Computed values

triclinic Ti₂HfO₆ (space group P1, no. 1), Vac(O)[0] center (site 3 of 6), 36 atoms/cell by PBEsol+DMFT => largest lasting magnetic moment of any d shell in the paramagnetic regime 0.893 Bohr magnetons, highest instantaneous on-site magnetic moment of the d electrons 1.357 Bohr magnetons
orthorhombic ZnCo₂Y₆ (space group Immm, no. 71), Ta(Y) center (13-fold site), 1/24 substitution by SG4 (remark: doubtful: it includes the strain energy of another functional's geometry) => substitutional energy 1.06 eV
full-Heusler SnPd₂Ti by r²SCAN+D3(BJ) => density of states N(E) averaged over approximately E_F ± 0.2 eV 0.570 states/eV per atom, average electron speed at the Fermi level 3.737 10⁵ m/s
monoclinic ordered Mg₄PdAg₂Sn₀.₅Si₀.₅ (space group C2/m, no. 12) by r2SCAN (remark: doubtful: it includes the strain energy of another functional's geometry) => ΔE_mix vs. R3̄m Mg₄PdAg₂Sn and R3̄m Mg₄PdAg₂Si 0.893 meV per atom
tetragonal Sc₄CS₃ (space group I4/mmm, no. 139), (100)-oriented surface, 5.0 Å thick layer by r²SCAN+D3(BJ) (remark: doubtful: it includes the strain energy of another functional's geometry) => surface energy σ 0.91 J/m^2
orthorhombic Sr₂SiS₄ (space group Ama2, no. 40), Liᵢ[0] center, 28 atoms/cell by HSE06 => maximum host-atom displacement Δr_max 0.811 Å
K2NiF4-type barium orthostannate, rhenium incorporated on the tin sublattice, site fraction 1/5 by r2SCAN (remark: doubtful: differences from other cells or methods may come from unequal k-meshes, smearings or other settings) => maximum site-projected spin moment 1.686 Bohr magnetons
cubic Pt₂YMg (space group Fm3̄m, no. 225), (110)-oriented surface, 9.4 Å thick layer by PBEsol => density of states N(E) averaged over approximately E_F ± 0.2 eV 0.464 states/eV per atom
tetragonal Al₄CoRu₃ (space group I4/mmm, no. 139), (100)-oriented surface, 10.4 Å thick layer by mBEEF => E_vac − E_F 4.86 eV
monoclinic La₄CSe₃ (space group P2/c, no. 13), (110)-oriented surface, 10.7 Å thick layer by HSE06 => density of states N(E) averaged over approximately E_F ± 0.2 eV 0.303 states/eV per atom
InGa7P8 (space group Amm2), neutral In-on-Ga antisite (site 4 of 4), 32-atom cell, from the pure elements by rSCAN (remark: doubtful: it includes the strain energy of another functional's geometry) => formation energy E_f 0.66 eV
L21 GaCo₂Nb, (110)-oriented surface, 4.2 Å thick layer by r2SCAN (remark: doubtful) => surface energy σ 2.36 J/m^2
orthorhombic-I ZrO2 (space group Pbca), (010) surface, 10.0 Å film by rigid-ion Morse (force field) => surface energy σ 2.86 J/m^2 [observed: ZrO2 (monoclinic, P21/c): mean surface energy = 3.4 J/m² (surface enthalpy, anhydrous surface, averaged over facets, calorimetry on nanoparticles)]
monoclinic PtSn₄S₅Se₅ (space group Cm, no. 8), 2D sheet, 2-layer slab by optPBE-vdW (remark: doubtful) => E_vac − E_VBM 6.15 eV
orthorhombic In₃Zr₅ (space group Cmmm, no. 65), Mg(In) center (next to 4 In and 8 Zr), 16.7% Mg substitution by r²SCAN+SOC => density of states N(E) averaged over approximately E_F ± 0.4 eV 0.872 states/eV per atom
monoclinic Cu₇Co (space group P2/m, no. 10) by r²SCAN+rVV10 => density of states N(E) averaged over approximately E_F ± 0.4 eV 0.405 states/eV per atom, spin polarisation near the Fermi level -30.56 %, maximum site-projected spin moment 1.851 Bohr magnetons
rhombohedral Sc₂NO (space group R3̄m, no. 166), Zr(Sc) center, 1/26 substitution by PBEsol => substitutional energy 0.79 eV
orthorhombic ordered Hg₀.₄Zn₀.₆S₀.₄Te₀.₆ (space group Imm2, no. 44) by r2SCAN => volume per atom 27.3 Å³ per atom
monoclinic Ga₂Ni₄La₂Ca (space group C2/m, no. 12), Cu(Ni) center (4-fold site), 1/12 substitution by r2SCAN => density of states N(E) averaged over approximately E_F ± 0.4 eV 0.610 states/eV per atom
monoclinic NiCo₃P₄ (space group Pm, no. 6) by r2SCAN => lattice parameter a 5.046 Å, unit-cell parameter b 3.270 Å, cell parameter along the c axis 5.562 Å
tetragonal In₈Ag (space group I4/mmm, no. 139), (100)-oriented surface, 14.7 Å thick layer by LDA => E_vac − E_F 4.16 eV
tetragonal Pd₇Ti (space group I4/mmm, no. 139) by GFN1-xTB (tight binding) => volume per atom 15.4 Å³ per atom
rhombohedral ordered In₀.₅Ga₀.₅P₀.₇₅As₀.₂₅ (space group R3m, no. 160), Hᵢ[0] center, 48 atoms/cell by PBEsol (remark: doubtful) => net spin magnetization integrated over the cell 0.500 Bohr magnetons, maximum site-projected spin moment 0.030 Bohr magnetons
monoclinic Nb₂CaO₆ (space group C2/m, no. 12) by PET-MAD-S 1.6+D3(BJ) (machine-learned potential) => G_H 48.53 GPa, E_Hill 125.3 GPa, ω_max(Γ) of the simulation cell 848.7 1/cm, Hill-averaged Poisson ratio 0.291, longitudinal wave velocity of the polycrystalline aggregate 6.130 km/s, S-wave velocity of the polycrystalline material 3.330 km/s
tetragonal Bi₄Pd₃CaBa₂ (space group P4̄m2, no. 115), Vac(Pd)[0] center (5-fold site), pure-element reservoirs, 30-atom supercell by r2SCAN => formation energy E_f 0.90 eV
monoclinic BiSbTe₃ (space group P2₁/m, no. 11), 2D sheet, 1L by r²SCAN+D4 => E_vac − E_CBM 4.24 eV
cubic AlCa₃O (space group Pm3̄m, no. 221), Zn(Ca) center, 1/24 substitution by MACE-MPA-0 (machine-learned potential) => substitutional energy 1.44 eV
orthorhombic CuRh₆Mg₅ (space group Immm, no. 71) by PBEsol => volume per atom 14.2 Å³ per atom
orthorhombic Ni₂Y₃Si₂ (space group Immm, no. 71), (010)-oriented surface, 4.1 Å thick layer by HSE06 => computed band-gap energy 0.00 eV
beta-CuCNS (space group P6₃mc, no. 186), I(S) center, 1/8 substitution by r2SCAN => net spin magnetization integrated over the cell 1 Bohr magnetons, maximum site-projected spin moment 0.384 Bohr magnetons
tetragonal AlAg₅ (space group P4/mmm, no. 123), Ag(Al)[0] center, 24 atoms/cell by HSE06 => density of states N(E) averaged over approximately E_F ± 0.4 eV 0.255 states/eV per atom
monoclinic BiHfSr₂O₆ (space group P2₁/c, no. 14), (010)-oriented surface, 8.9 Å thick layer by HSE06 (remark: doubtful: it includes the strain energy of another functional's geometry) => surface energy σ 0.72 J/m^2